Computed values

At the r²SCAN level, a substitutional Ti impurity at the Hf site (Ti_Hf) in tetragonal HfNiAl5 (P4/mmm, tetragonal) (site fraction 1/4) shows a density of states within about 0.4 eV of the Fermi energy of 0.372 states/eV per atom.